Calculated properties

Q: What does r2SCAN+D3(BJ)-ATM give for tetragonal Sr2YCu3O6 in P4/mmm, tetragonal?
A: The computed bandgap energy is 0.00 eV.

Q: What does r2SCAN50 give for monoclinic CsRbAg2S6 in C2, monoclinic?
A: The computed bandgap energy is 4.86 eV.

Task: estimate the r²SCAN result for trigonal Fe2Co in P-3m1, trigonal.
Answer: computed bandgap energy 0.00 eV

Q: What does HSE give for the (010) surface of Y4ZnGa3 in Imm2 (4.3 Å film)?
A: The computed bandgap energy is 0.00 eV.